Computed values

| formula | symmetry | theory | remark | formation energy [eV per atom] |
|---|---|---|---|---|
| ZnGe2O3 | P4/nmm | vdW-DF2 | doubtful: it includes the strain energy of another functional's geometry | -1.2 |
| Co4HfZrNi4 | Cmmm | SevenNet-0 (machine-learned potential) | - | -0.1 |